| formula | symmetry | system | functional | remark | result |
|---|---|---|---|---|---|
| AcFBrI | - | neutral iodine-on-bromine antisite in a sheet, simulation box of 36 atoms | vdW-DF2 | doubtful | E_vac − E_VBM 6.94 eV |
| monoclinic SnZrBr6 | C2/m | - | MACE-MPA-0+D3(BJ) (machine-learned potential) | - | lowest optical-branch frequency at the BZ center (negative for an imaginary mode) 31.33 cm^-1 |
| rhombohedral In5AlP6 | R3 | - | hybrid DFT (HSE06) | - | computed electronic band gap 1.88 eV |
| Pd2Au7CuSn6 | Pm | Ag substituting for Au (site 5 of 7), 14.3% Ag | DFT (LDA) | doubtful: the cells may differ in a second way, such as a distortion that only some of them made, so their differences needn't come from the stated change | density of states N(E) averaged over approximately E_F ± 0.4 eV 0.371 states/eV per atom |
| tetragonal Co2NiAl | I-4m2 | (100) face, 7.3-Å-thick slab | hybrid DFT (HSE06) | doubtful | workfunction 4.33 eV |
| tetragonal PuOBr (plutonium(III) oxybromide) | P4/nmm | (100) face, 4.0-Å-thick slab | DFT (PBEsol) | - | magnetic moment per atom 1.67 μ_B/atom |
| CdAlSbS | R3m | (11-20) surface, 4.3 Å film | DFT (r2SCAN) | - | surface formation energy 0.41 J/m² |
| rhombohedral Pt2AgSn4 | R-3m | antimony incorporated on the tin sublattice (4-fold site), 1/16 substitution | DFT (r2SCAN) | - | a 4.417 angstrom; cell parameter along the c axis 27.68 angstrom; mean dopant-site bond length (CN = 4) 2.714 angstrom; change in cell volume per atom 0.121 % |
| triclinic Cu5SbAs2Se8 | P1 | near pair | hybrid DFT (HSE06) | doubtful: it includes the strain energy of another functional's geometry | E(pair) − E(isolated defects) -1.628 eV |
| tetragonal RuPt5 | P4/mmm | - | DFT (PBEsol) | - | ΔH_f -0.01 eV/atom |
| monoclinic In6P5As | C2 | (100) face, 12.5-Å-thick slab | r²SCAN+D3(BJ)-ATM | - | EA 4.01 eV |
| monoclinic PtPdTe2Se2 | P2_1/c | (010) face, 6.5-Å-thick slab | TASK | - | E_vac − E_VBM 5.23 eV |
| tetragonal Hf9In2Al | P4/mmm | neutral interstitial hydrogen atom, 24-atom cell, chemical potentials of the pure elements | DFT (PBEsol) | - | defect formation energy -0.71 eV |
| rhombohedral Ga7Te10 | R32 | - | hybrid DFT (HSE06) | - | computed maximum gap around the Fermi energy 1.615 eV; computed energy gap between occupied and unoccupied states 1.615 eV |
| tetragonal YCoGa5 | P4/mmm | iron incorporated on the cobalt sublattice, 1/4 substitution | DFT (r2SCAN) | - | density of states N(E) averaged over approximately E_F ± 0.4 eV 0.309 states/eV per atom |
| Pt3SeS5 | - | Al substituting for Pt (next to 6 S) in a sheet, 1 in 9 | vdW-DF2 | - | computed maximum gap around the Fermi energy 1.632 eV; computed energy gap between occupied and unoccupied states 0.000 eV |
| FeZn13 | C2/m | Ga substituting for Zn (site 1 of 5), 3.85% Ga | DFT (r2SCAN) | - | a 10.62 angstrom; cell length b 7.573 angstrom; cell parameter along the c axis 4.934 angstrom; mean dopant-site bond length (CN = 12) 2.680 angstrom; change in cell volume per atom 0.230 % |
| tetragonal TaW2 | I4/mmm | vanadium incorporated on the tungsten sublattice, 1/18 substitution | hybrid DFT (HSE06) | - | substitutional energy 0.24 eV |
| Fr2SnI4 | - | (100) film, thickness t ≈ 12 Å (ordered-cell indices), Br substitution at the outermost I sites | hybrid DFT (HSE06) | - | computed electronic band gap 2.15 eV |
| monoclinic CaV2O6 (calcium metavanadate) | C2/c | (001) face, 5.6-Å-thick slab | hybrid DFT (HSE06) | - | average distance from each atom to its closest neighbor 1.719 angstrom; geometric slab thickness excluding atomic radii 7.338 angstrom; minimum interatomic distance 1.565 angstrom |
| monoclinic Al3InAsSb3 | Cm | - | MACE-MPA-0 (machine-learned potential) | - | average volume per atom 29.5 Å³/atom |
| tetragonal Ag2MnGeS4 | I-4 | neutral interstitial copper atom, simulation box of 32 atoms | r²SCAN+rVV10 | doubtful | total spin moment per cell 0.333 μB; maximum local spin moment 4.234 μB |
| tetragonal Ba4As | I4/m | europium incorporated on the barium sublattice, 1/20 substitution | DFT (PBEsol) | - | substitutional energy 0.12 eV |
| WSnS4 | - | sheet | DFT (PBEsol) | doubtful | density of states N(E) averaged over approximately E_F ± 0.4 eV 0.320 states/eV per atom |
| orthorhombic HfCoAs | Pnma | (010) face, 9.4-Å-thick slab | DFT (PBEsol) | - | density of states N(E) averaged over approximately E_F ± 0.2 eV 0.702 states/eV per atom |
| tetragonal La2Mn3ZnGe4 | P-4m2 | neutral vacancy on the germanium sublattice (next to 1 Ge and 4 Mn), 30-atom cell, chemical potentials of the pure elements | PET-OMat-S (machine-learned potential) | - | defect formation energy 2.88 eV |
| hexagonal V2RhC | P6_3/mmc | (11-20) face, 7.1-Å-thick slab | DFT (PBEsol) | - | density of states N(E) averaged over approximately E_F ± 0.2 eV 0.913 states/eV per atom |
| trigonal HfTi2SiC4 | P3m1 | (11-20) face, 5.0-Å-thick slab | PET-MAD-S 1.6 (machine-learned potential) | - | surface formation energy 2.03 J/m² |
| rhombohedral Mo6SnSe8 | R-3 | arsenic incorporated on the tin sublattice, 1/4 substitution | DFT (r2SCAN) | - | density of states N(E) averaged over approximately E_F ± 0.4 eV 0.423 states/eV per atom |
| alpha-MoB2 | P6/mmm | Li substituting for Mo, 1 in 18 | PET-OMAD-S (machine-learned potential) | - | substitutional energy -1.13 eV |
| rhombohedral perovskite BiAlO3 | - | cadmium incorporated on the bismuth sublattice, 1/8 substitution | hybrid DFT (HSE06) | - | computed maximum gap around the Fermi energy 4.245 eV |
| NiAs-type AuSn | - | - | vdW-DF3-opt2 | - | density of states N(E) averaged over approximately E_F ± 0.4 eV 0.344 states/eV per atom |